First-principles data

orthorhombic Co2C (Pnnm, #58)
functional: r2SCAN
maximum first-shell bond length around carbon: 1.888 angstrom